When a surface Rh atom (bonded to 9 Rh, and to 2 C of the adsorbate; 0.2 Å above the adsorbate-free surface's top heavy atom; one of 2 alike) beside intact adsorbed thiophene on pristine rhodium (111) substrate (1.01 nm⁻² coverage) is calculated with r2SCAN+rVV10 (remark: at best metastable, as a reacted form is lower), the shortest bond length Rh-Rh is 2.67 Å, the longest bond length Rh-Rh is 2.83 Å, the shortest bond length Rh-C (to the adsorbate) is 2.09 Å and the longest bond length Rh-C (to the adsorbate) is 2.19 Å.